DFT results

[r²SCAN] B diffusion along the Σ13 (510)[001] symmetric tilt grain boundary in bcc Mo (remark: this method missed its lab check): E_segr vs the solute in its ground-state site in bulk Mo (<0 = bound) = -3.96 eV
[RPBE] Cl diffusion along the coincidence interface of Mo(001) with TiN(001), matched at 8:9 surface cells, rotated by 45°, TiN strained by -0.7% and -0.7% (remark: the same calculation in r2SCAN missed its lab check; an idealized interface): E_segr vs the solute in its ground-state site in bulk Mo (<0 = bound) = -2.92 eV